Computed values

Li3VS2Se2 (Cmm2) by r2SCAN+D3(BJ)-ATM -> effective mass of electrons 2.09 m_e
Cu2ZrP2 (P-3m1) by HSE06 -> lowest zone-centre optic mode frequency (negative when imaginary) 111.0 cm-1
CaNbO3 (R-3c) by PBEsol (remark: doubtful: two programs disagree under PBEsol) -> reflectance (589 nm) 3.189 %, real refractive index (589 nm) 0.933, k (589 nm) 0.344
Cd2Be2S3Se (R3m), uniaxial strain ε = -0.5% along [1-100] by r2SCAN (remark: without LO-TO splitting) -> highest phonon wavenumber at q = 0 (without LO–TO splitting) 614 cm-1
Ba2CrNbS4O2 (I4/mmm) by HSE06 (remark: not the ground state) -> formation enthalpy -1.9 eV/atom
Be3ZnS3Se (P3m1) by MGGAC -> calculated VBM–CBM gap 4.0 eV
MgRhZn (Imma) by SCAN -> atomic volume 15 Å^3/atom
Sc3TiN4 (Cmmm) by r2SCAN -> calculated VBM–CBM gap 0.0 eV